crystal  space group  case  theory  surface energy per unit area [J/m^2]
zinc-blende AlAs  F-43m  (110) surface  r²SCAN  0.86